First-principles data

formula  symmetry  case  theory  remark  result
Ni2Ga2Ge  P-3m1  -  DFT (r2SCAN)  -  density of states within about 0.2 eV of the Fermi level 0.263 states/eV per atom; Drude plasma energy (mean over directions) 5.163 eV; Drude plasma energy (in the basal plane) 5.706 eV; Drude plasma energy (along c) 3.855 eV; resistivity times mean free path, ρλ (mean over directions) 13.93 10⁻¹⁶ Ω m²; resistivity times mean free path, ρλ (in the basal plane) 11.84 10⁻¹⁶ Ω m²
CoNb2  I4/mcm  +3% biaxial strain in the (110) plane  vdW-DF3-opt2  -  density of states within about 0.2 eV of the Fermi level 0.903 states/eV per atom; energy relative to the unstrained cell 18.93 meV/atom; mean in-plane stress, positive in tension 6.440 GPa
PtNiGeSi  Pmm2  at 2.5 GPa  hybrid DFT (HSE06)  -  density of states within about 0.2 eV of the Fermi level 0.167 states/eV per atom; mean Fermi velocity 8.103 10⁵ m/s
Al3Hf  Pm-3m  at 12 GPa  DFT (r2SCAN)  -  density of states within about 0.2 eV of the Fermi level 0.378 states/eV per atom; mean Fermi velocity 8.782 10⁵ m/s
ScCuSi  P63/mmc  -  r2SCAN-L  -  density of states within about 0.2 eV of the Fermi level 0.406 states/eV per atom
TiHf2N2  R-3m  -  HSE03+SOC  doubtful: the average over energy may be far from the value at the Fermi level itself, and can even change the other way  density of states within about 0.2 eV of the Fermi level 0.301 states/eV per atom
Al3Ru2Ti  Pm  -  DFT (r2SCAN)  -  density of states within about 0.2 eV of the Fermi level 0.386 states/eV per atom; Drude plasma energy (mean over directions) 2.890 eV; resistivity times mean free path, ρλ (mean over directions) 24.56 10⁻¹⁶ Ω m²
Bi3AuPt  P2_1/m  on the lattice of NiAuBi3  hybrid DFT (HSE06)  -  density of states within about 0.2 eV of the Fermi level 0.357 states/eV per atom
AgRh2La2  P2/m  +1.2% biaxial strain in the (001) plane  hybrid DFT (HSE06)  -  density of states within about 0.2 eV of the Fermi level 0.453 states/eV per atom
PdGaO2  R-3m  -  hybrid DFT (HSE06)  -  density of states within about 0.2 eV of the Fermi level 0.079 states/eV per atom
SnCdSr  P6_3mc  -  hybrid DFT (HSE06)  -  density of states within about 0.2 eV of the Fermi level 0.051 states/eV per atom
AgCu3SnMg  R3m  -  WC  -  density of states within about 0.2 eV of the Fermi level 0.155 states/eV per atom